DFT results

At the PBEsol+D3 level, K<sub>4</sub>H<sub>2</sub>ClBr (space group P2/m) (biaxially strained by -3% in the (001) plane) (remark: without LO-TO splitting) shows an ω<sub>max</sub>(Γ) of 654 cm-1.
According to rVV10, Ni2InF8 (space group C2/m) (remark: not the ground state; doubtful; without LO-TO splitting) has an ω<sub>max</sub>(Γ) of 568 cm-1.